TiNb2Ge6(001) surface in C222, orthorhombic, 13.5 Å thick by DFT-HSE06 => electron work function 4.20 eV
Pd2Ag7(10-10) surface in P-31m, trigonal, 12.8 Å thick by DFT-PBEsol => electron work function 4.54 eV
Mg2Pd3Zn4(010) surface in C2/m, monoclinic, 7.8 Å thick by MS-PBEl => electron work function 3.98 eV
SrZrPd2(110) surface in P4/mmm, tetragonal, 4.8 Å thick by DFT (LDA) => electron work function 2.40 eV
IrNi3Se8 in P-3m1, trigonal, 2D form, 1-layer by rVV10 => electron work function 5.42 eV
Zr3O, (11-20)-oriented slab, t ≈ 11 Å, outermost Zr atoms replaced with Sn by DFT-HSE06 => electron work function 4.72 eV
TiNb2Mo4Al(10-10) surface in R-3m, rhombohedral, 6.5 Å thick by SCAN+rVV10 => electron work function 4.08 eV
V2Ni3(100) surface in Cmcm, orthorhombic, 19.0 Å thick by DFT-HSE06 (remark: doubtful) => electron work function 4.10 eV